Simulation summary

| Formula | Symmetry | Case | Functional | Remark | Result |
|---|---|---|---|---|---|
| (100) MgTi$_{2}$Pt$_{2}$ surface | P4/mbm, No. 127 | slab thickness = 11.3 Å | optB88-vdW | doubtful: it includes the strain energy of another functional's geometry | E$_{surf}$ 2.27 J/m² |
| (010) PbCuF$_{4}$ surface | C2/m, No. 12 | slab thickness = 5.7 Å | LDA+U | - | magnetic moment 0.17 Bohr magnetons per atom |